C54 TiSi₂ with Mo substituted on Ti sites at the (131) twin boundary, one solute atom per 0.73 nm², with a the shortest axis and c the longest
functional: DFT-r2SCAN
remark: not checked against measurements
segregation energy from a substitutional site in bulk TiSi2 (negative if bound) (most stable site): 0.07 eV

ruthenium substituted on a Ti site at the CSL interface between C54-type TiSi₂(001) and Ta-terminated WC-type TaN(0001), one solute atom per 1.38 nm², matched at 7:19 surface cells, rotated by 4.2°, TaN strained by -1.2% and -1.8%, with a the shortest axis and c the longest
functional: RPBE
remark: not checked against measurements; an idealized interface, with no sites tried inside the TaN
segregation energy from a substitutional site in bulk TiSi2 (negative if bound) (most stable site): -0.71 eV